Compound & Space group & Functional & Remark & Largest local moment [μ_B] & Magnetic polarization J [T] & Magnitude of the spin polarisation of the Fermi-level density of states [%] & Ferromagnetic stabilization energy relative to the lowest competing magnetic order [meV per magnetic atom] \\
\hline
Rh2Ba & P6/mmm & DFT-PBE & - & 0.56 & 0.18 & 5 & 1 \\
Fe2YB2 & I4/mmm & DFT (r2SCAN) & the magnetic order is undecided & 1.71 & 0.58 & 4 & 0.0 \\
Ni3Eu2Sb4 & P-4m2 & DFT (r2SCAN) & - & 6.81 & 0.00 & 0.0 & -9 \\
Ru4SiP & P21/m & DFT (r2SCAN) & the magnetic order is undecided & 0.38 & 0.13 & 29 & 4 \\